DFT results

Si7Sn (R3), ε_biax = +1.5% in the (0001) plane; LDA; calculated bandgap 0.00 eV
CoCuSn2 (I-4m2); r²SCAN; calculated bandgap 0.00 eV
Ga4SSn2Te (I-4); r²SCAN; calculated bandgap 0.26 eV
Cl6CsV (R-3); DD-PBE0; calculated bandgap 2.61 eV